First-principles data

With r2SCAN+rVV10, we obtain for orthorhombic W2BC2 [Imm2, No. 44] a calculated band gap of 0.00 eV.